First-principles data

* CaZnIn5 in P4/mmm, Pb substituting for In (12-fold site), 1 in 20: r2SCAN+rVV10+SOC density of states within about 0.4 eV of the Fermi level 0.377 states/eV per atom
* hexagonal FePdNi$_6$ in P$\bar{6}$m2, neutral missing Ni atom (VNi) (site 1 of 2), 24-atom cell: PBEsol density of states within about 0.4 eV of the Fermi level 1.206 states/eV per atom, spin polarisation near the Fermi level -60.38 %, largest spin moment on one atom 2.950 μB
* A15 Nb$_3$Si, Ge-on-Si substitution (GeSi), 1 in 8: SG4 density of states within about 0.4 eV of the Fermi level 1.083 states/eV per atom
* tetragonal La$_2$Rh$_4$AlGe$_3$ in P$\bar{4}$m2: rev-vdW-DF2 density of states within about 0.4 eV of the Fermi level 0.641 states/eV per atom
* hexagonal Y$_2$Co$_3$Ge in P6$_3$/mmc, neutral missing Y atom (VY), 36-atom cell: r2SCAN+rVV10 density of states within about 0.4 eV of the Fermi level 0.607 states/eV per atom, spin polarisation near the Fermi level -33.10 %, net spin moment of the cell 20.41 μB, largest spin moment on one atom 1.613 μB
* cubic TaTi$_3$C$_4$ in Pm$\bar{3}$m, neutral missing Ta atom (VTa), 32-atom cell: HISS density of states within about 0.4 eV of the Fermi level 0.169 states/eV per atom
* rhombohedral Y$_2$SnN in R$\bar{3}$m, neutral missing N atom (VN), 28-atom cell: optPBE-vdW density of states within about 0.4 eV of the Fermi level 0.435 states/eV per atom
* LaHfCo10 in Pmmm, neutral Co vacancy (site 2 of 5), 24-atom cell: SOGGA density of states within about 0.4 eV of the Fermi level 1.409 states/eV per atom, spin polarisation near the Fermi level -66.22 %, net spin moment of the cell 25.25 μB, largest spin moment on one atom 1.482 μB
* HfTi3As2P2 in P3m1, C substituting for P (next to 6 Ti), 1 in 8: r2SCAN density of states within about 0.4 eV of the Fermi level 0.395 states/eV per atom
* tetragonal Zr$_3$PdZn$_2$ in P4/mmm, neutral missing Pd atom (VPd), 24-atom cell: r2SCAN+rVV10 density of states within about 0.4 eV of the Fermi level 0.762 states/eV per atom
* monoclinic Ta$_5$Mo$_3$ in C2/m: BEEF-vdW density of states within about 0.4 eV of the Fermi level 0.815 states/eV per atom
* Mo7CrN8 in P3m1: r2SCAN density of states within about 0.4 eV of the Fermi level 0.390 states/eV per atom
* monoclinic Ba$_4$N$_4$ClF in C2: vdW-DF-C09 density of states within about 0.4 eV of the Fermi level 0.388 states/eV per atom
* trigonal Ge$_2$BiInTe$_5$ in P3m1: LDA density of states within about 0.4 eV of the Fermi level 0.310 states/eV per atom
* tetragonal Ta$_2$W$_2$Ru in I4/mmm, neutral missing Ru atom (VRu), 25-atom cell: HSE06 density of states within about 0.4 eV of the Fermi level 0.327 states/eV per atom
* CuNi5Se8 in F-43m: HSE12s density of states within about 0.4 eV of the Fermi level 0.465 states/eV per atom